Sr₂Rh₃PtBi₄ (P4̄m2)
functional: r²SCAN+rVV10
hyperbolic bandwidth: 0.00 eV
average interband dielectric loss factor ε″ over the 800–2500 nm band: 32

ScZn₂Al (P4/mmm)
functional: DFT-r2SCAN
DOS at EF: 0.58 per eV per atom